compound; symmetry; system; functional; effective mass of electrons [m0]
orthorhombic SnF2Br2; Cmmm, no. 65; +2.4% biaxial strain in the (010) plane; LDA; 0.41